Computed values

WC run on NbNi6In [P4/mmm] finished: density of states within about 0.4 eV of the Fermi energy = 0.456 states/eV per atom